DFT results

r2SCAN gives Au-197 Mossbauer data on cubic Na3AuIn2 (Fd-3m) a nuclear quadrupole splitting of Au of -1.96 mm/s, an Au-site Vzz of -18.5 ×10²¹ V/m² and a (Vxx − Vyy)/Vzz at the Au site of 0.00. r²SCAN+rVV10 predicts that Au-197 Mossbauer data on monoclinic Ba2AuGaN (P2_1/m) has a nuclear quadrupole splitting of Au of 3.95 mm/s, an Au-site Vzz of 37.1 ×10²¹ V/m² and a (Vxx − Vyy)/Vzz at the Au site of 0.16. r2SCAN gives Ir-193 Mossbauer data on cubic VCoIrZn (F-43m) a nuclear quadrupole splitting of Ir of -0.14 mm/s, an Ir-site Vzz of -0.90 ×10²¹ V/m² and a (Vxx − Vyy)/Vzz at the Ir site of 0.00. r²SCAN+rVV10 predicts that the 197Au Mössbauer spectrum of SrAu2SiTe4 (I222) has a nuclear quadrupole splitting of Au of -3.79 mm/s, an Au-site Vzz of -35.7 ×10²¹ V/m² and a (Vxx − Vyy)/Vzz at the Au site of 0.08. r2SCAN gives Au-197 Mossbauer data on tetragonal La2RuAuC (P4/mmm) a nuclear quadrupole splitting of Au of 0.07 mm/s. r2SCAN predicts that Au-197 Mossbauer data on tetragonal PdAu2Zn3 (P4/mmm) has a nuclear quadrupole splitting of Au of 0.20 mm/s, an Au-site Vzz of 1.86 ×10²¹ V/m² and a (Vxx − Vyy)/Vzz at the Au site of 0.00. r2SCAN gives Ir-193 Mossbauer data on tetragonal Y4Rh2IrCu (P4/mmm) a nuclear quadrupole splitting of Ir of -0.49 mm/s, an Ir-site Vzz of -3.16 ×10²¹ V/m² and a (Vxx − Vyy)/Vzz at the Ir site of 0.00. r2SCAN predicts that the 197Au Mössbauer spectrum of NiAuZn2 (I4/mmm) has a nuclear quadrupole splitting of Au of 1.19 mm/s, an Au-site Vzz of 11.2 ×10²¹ V/m² and a (Vxx − Vyy)/Vzz at the Au site of 0.00. r2SCAN gives the 193Ir Mössbauer spectrum of Co5Ir (Amm2) a nuclear quadrupole splitting of Ir of 0.93 mm/s, an Ir-site Vzz of 5.61 ×10²¹ V/m² and a (Vxx − Vyy)/Vzz at the Ir site of 0.66. r2SCAN predicts that the 197Au Mössbauer spectrum of Ca2Cu3AuGe4 (P-4m2) has a nuclear quadrupole splitting of Au of -0.33 mm/s, an Au-site Vzz of -3.14 ×10²¹ V/m² and a (Vxx − Vyy)/Vzz at the Au site of 0.00. r2SCAN gives the 197Au Mössbauer spectrum of CaRhAuGa2 (P4/nmm) a nuclear quadrupole splitting of Au of 1.48 mm/s, an Au-site Vzz of 14.0 ×10²¹ V/m² and a (Vxx − Vyy)/Vzz at the Au site of 0.00. r2SCAN predicts that Ir-193 Mossbauer data on tetragonal LaIrPtP2 (P4/nmm) has a nuclear quadrupole splitting of Ir of -0.89 mm/s, an Ir-site Vzz of -5.74 ×10²¹ V/m² and a (Vxx − Vyy)/Vzz at the Ir site of 0.00. r2SCAN predicts that the 197Au Mössbauer spectrum of CaAu2Zn5 (Immm) has a nuclear quadrupole splitting of Au of 1.96 mm/s, an Au-site Vzz of 16.7 ×10²¹ V/m² and a (Vxx − Vyy)/Vzz at the Au site of 0.82. r2SCAN gives Ir-193 Mossbauer data on orthorhombic Zr2TiNiIr2Al3 (Amm2) a nuclear quadrupole splitting of Ir of 6.52 mm/s, an Ir-site Vzz of 42.0 ×10²¹ V/m² and a (Vxx − Vyy)/Vzz at the Ir site of 0.20. r2SCAN predicts that Au-197 Mossbauer data on tetragonal MnPdAu2 (P4/mmm) has a nuclear quadrupole splitting of Au of -1.21 mm/s, an Au-site Vzz of -11.4 ×10²¹ V/m² and a (Vxx − Vyy)/Vzz at the Au site of 0.00. r2SCAN gives Ir-193 Mossbauer data on orthorhombic Ti4IrC2 (Cmcm) a nuclear quadrupole splitting of Ir of -4.23 mm/s, an Ir-site Vzz of -27.3 ×10²¹ V/m² and a (Vxx − Vyy)/Vzz at the Ir site of 0.17. r2SCAN gives Au-197 Mossbauer data on tetragonal La2Au2Ga (P4/mbm) a nuclear quadrupole splitting of Au of 2.71 mm/s, an Au-site Vzz of 25.4 ×10²¹ V/m² and a (Vxx − Vyy)/Vzz at the Au site of 0.13. r²SCAN+rVV10 predicts that Au-197 Mossbauer data on tetragonal LaAuTe (P4/nmm) has a nuclear quadrupole splitting of Au of 2.13 mm/s, an Au-site Vzz of 20.1 ×10²¹ V/m² and a (Vxx − Vyy)/Vzz at the Au site of 0.00. r2SCAN predicts that the 193Ir Mössbauer spectrum of ScNiIrSi3 (I4/mmm) has a nuclear quadrupole splitting of Ir of 3.14 mm/s, an Ir-site Vzz of 20.4 ×10²¹ V/m² and a (Vxx − Vyy)/Vzz at the Ir site of 0.00. r2SCAN predicts that Au-197 Mossbauer data on tetragonal La2RuAuN (P4/mmm) has a nuclear quadrupole splitting of Au of -0.38 mm/s, an Au-site Vzz of -3.57 ×10²¹ V/m² and a (Vxx − Vyy)/Vzz at the Au site of 0.00. r2SCAN gives Ir-193 Mossbauer data on rhombohedral TlNi2IrO6 (R3) a nuclear quadrupole splitting of Ir of 0.82 mm/s, an Ir-site Vzz of 5.31 ×10²¹ V/m² and a (Vxx − Vyy)/Vzz at the Ir site of 0.00. r2SCAN predicts that the 197Au Mössbauer spectrum of CaAu2Ge2 (I4/mmm) has a nuclear quadrupole splitting of Au of -2.73 mm/s, an Au-site Vzz of -25.8 ×10²¹ V/m² and a (Vxx − Vyy)/Vzz at the Au site of 0.00. r2SCAN gives the 193Ir Mössbauer spectrum of La2NiIrGa (P4/nmm) a nuclear quadrupole splitting of Ir of 2.27 mm/s, an Ir-site Vzz of 14.7 ×10²¹ V/m² and a (Vxx − Vyy)/Vzz at the Ir site of 0.00. r2SCAN gives Ir-193 Mossbauer data on rhombohedral Sc4IrPd2Sn (R-3m) a nuclear quadrupole splitting of Ir of 1.19 mm/s, an Ir-site Vzz of 7.73 ×10²¹ V/m² and a (Vxx − Vyy)/Vzz at the Ir site of 0.00.